Calculated properties

When the reaction CH3CHO* → CH3CO* + H* on Al/Co-terminated CoAl(110) is calculated with rev-vdW-DF2 (remark: not checked against measurements), the reaction energy E_rxn, non-interacting separate adsorbates is -0.59 eV.